Calculations on Hf3Lu4O12 (100) (No. 2) (slab thickness = 12.0 Å) with r2SCAN yield an ionization potential of 5.81 eV.
With PBEsol+DMFT, we obtain for MnBiS2Cl (Pnma) (remark: not the ground state) a largest local d moment surviving at long times in the paramagnet of 4.822 μB and a maximum short-time (τ = 0) d-shell moment of 4.840 μB.
With SCAN, we obtain for SnO2 (Pnma) (remark: doubtful: it includes the strain energy of another functional's geometry) a formation energy of -1.77 eV/atom. Experimentally, SnO2 (tetragonal, P42/mnm) has a formation enthalpy of -580.7 kJ/mol (298 K).
With PBEsol, we obtain for a Ce atom occupying a La lattice site in AuLaPb (No. 36) (1 in every 8 substituted) an a-axis length of 4.840 angstrom, a unit-cell parameter b of 8.383 angstrom, a c of 7.740 angstrom, an average distance from the dopant site to its 14 nearest neighbors of 3.469 angstrom and a relative change in mean atomic volume of -0.510 %.
With HISS, we obtain for a Bi atom occupying a Se lattice site (next to 3 Ta) in Se4TaZr (No. 164) (1 in every 16 substituted) an average DOS within approximately ±0.4 eV of the Fermi level of 0.287 states/eV per atom.
Calculations on a neutral Te vacancy (site 5 of 6) in Cd3Zn5Te8 (Pmm2) (32-atom cell, from the pure elements) with HSE06 (remark: doubtful: it includes the strain energy of another functional's geometry) yield a defect formation energy of 2.84 eV.
Calculations on a Li atom occupying a Mn lattice site in G-phase Al12Mn (1 in every 4 substituted) with r2SCAN-L yield an average DOS within approximately ±0.4 eV of the Fermi level of 0.354 states/eV per atom.
With vdW-DF-cx, we obtain for a Sc atom occupying a Hf lattice site in CaHfP4Y2 (No. 10) (1 in every 4 substituted) an average DOS within approximately ±0.4 eV of the Fermi level of 0.221 states/eV per atom.
Calculations on AlO6Ta2 (100) (No. 136) (slab thickness = 9.3 Å) with HSE03 yield an ionization potential of 5.35 eV.
Calculations on a Hg atom occupying an In lattice site (next to 3 In and 6 La) in Co2In4La3 (No. 143) (1 in every 12 substituted) with r2SCAN+SOC (remark: doubtful: a reported test of magnetic order or of stability may not show what is said of it) yield an average DOS within approximately ±0.4 eV of the Fermi level of 0.765 states/eV per atom.
Calculations on a (100) film of Mg2LaZn2 (about 9 Å thick (on the ordered crystal's own axes), with Ce for the outermost La) with LDA+SOC yield a net magnetization of 0.11 μ_B/atom.
Calculations on W substituting for Hf in HfTi4C5 (R-3m) (1 in 4) with HISS yield an average DOS within approximately ±0.4 eV of the Fermi level of 0.112 states/eV per atom.
With HSE06, we obtain for a neutral Al interstitial in AlAuLu (No. 157) (simulation box of 27 atoms) an average DOS within approximately ±0.4 eV of the Fermi level of 0.258 states/eV per atom.
With r2SCAN, we obtain for Ag2Pd5Zr (100) (No. 139) (slab thickness = 10.1 Å) an average distance from each atom to its closest neighbor of 2.740 angstrom, a distance between the top and bottom atomic planes of the slab of 8.296 angstrom and a shortest interatomic distance d_min of 2.671 angstrom.
Calculations on neutral C at an interstitial site in SrZn (No. 62) (Sr-rich environment, 32 atoms per supercell) with r2SCAN yield a defect formation energy of 1.46 eV.
With HSE06, we obtain for Se substituting for O (site 2 of 3) in SrTa4O11 (P6322) (1 in 22) a calculated width of the largest electronic gap close to EF of 3.346 eV and a calculated E_gap (HOMO-LUMO) of 3.346 eV.
Calculations on a Cd atom occupying a Zn lattice site (site 1 of 2) in beta-P2Zn (1 in every 8 substituted) with r2SCAN yield an a-axis length of 8.879 angstrom, a unit-cell parameter b of 7.347 angstrom, a c of 7.578 angstrom, an average distance from the dopant site to its 4 nearest neighbors of 2.478 angstrom and a relative change in mean atomic volume of 2.493 %.
Calculations on a neutral vanadium antisite on the Ru site in RuV7 (No. 229) (Ru-rich environment, 32 atoms per supercell) with HSE06 (remark: doubtful: it includes the strain energy of another functional's geometry) yield a defect formation energy of 1.76 eV.
Calculations on AgAlCu2 (100) (No. 59) (slab thickness = 12.9 Å) with HISS yield a calculated Eg of 0.00 eV.
With r2SCAN, we obtain for MnNi4Pd4Pt5 (No. 38) a net magnetization of 0.69 μ_B/atom.
Calculations on BiCsF6Hg (11-20) (No. 149) (slab thickness = 12.5 Å) with r2SCAN+D4 yield a CBM depth below vacuum of 2.86 eV.
Calculations on LaNi4Zn2 (101) (No. 139) (slab thickness = 11.7 Å) with HSE03 yield a calculated Eg of 0.00 eV.
With WC, we obtain for Au5Pd4Sc (001) (No. 2) (slab thickness = 18.2 Å) a work function φ of 4.94 eV.
Calculations on LaPd4Sn2 (No. 136) with MACE-MPA-0 (machine-learned potential) yield a V/N of 20.5 Å³ per atom.